DFT results

rev-vdW-DF2 predicts that the reaction AlH2(CH3CH(CH3)O)* → AlH(CH3CH(CH3)O)* + H* on Al-terminated γ-TiAl(110) (remark: the saddle has no imaginary mode on a rigid slab) has a transition-state Al–H bond length for the bond being broken of 1.91 angstrom, a net adsorbate charge at the transition state from Bader analysis of -1.06 e and an E_ZPE(TS) − E_ZPE(IS) of -0.05 eV.
rev-vdW-DF2 predicts that dissociation of adsorbed AlH2Br into AlHBr* and H* on Al-terminated Al3Ti(110) has a transition-state Al–H bond length for the bond being broken of 2.70 angstrom, an imaginary frequency of the transition state (magnitude, rigid slab) of 490 cm-1, a net adsorbate charge at the transition state from Bader analysis of -1.40 e and an E_ZPE(TS) − E_ZPE(IS) of -0.08 eV.
rev-vdW-DF2 predicts that the reaction AlH2(Cp)* → AlH(Cp)* + H* on Al/Ir-terminated IrAl(110) (remark: the saddle has no imaginary mode on a rigid slab) has a transition-state Al–H bond length for the bond being broken of 3.17 angstrom, a net adsorbate charge at the transition state from Bader analysis of 0.14 e and an E_ZPE(TS) − E_ZPE(IS) of -0.07 eV.
rev-vdW-DF2 gives H atom transfer from adsorbed AlH(CH3)2Cl to the Al-terminated θ-CuAl2(001) surface, leaving Al(CH3)2Cl* a transition-state Al–H bond length for the bond being broken of 3.71 angstrom, an imaginary frequency of the transition state (magnitude, rigid slab) of 397 cm-1, a net adsorbate charge at the transition state from Bader analysis of -1.12 e and an E_ZPE(TS) − E_ZPE(IS) of -0.05 eV.
rev-vdW-DF2 gives the reaction AlH3(N(CH3)3)* → AlH2(N(CH3)3)* + H* on Al-terminated RuAl(100) precovered with 22.3 Ru per nm² (1.07 nm² cell) (remark: the layer is metastable) a transition-state Al–H bond length for the bond being broken of 2.81 angstrom, an imaginary frequency of the transition state (magnitude, rigid slab) of 368 cm-1, a net adsorbate charge at the transition state from Bader analysis of 0.90 e and an E_ZPE(TS) − E_ZPE(IS) of -0.04 eV.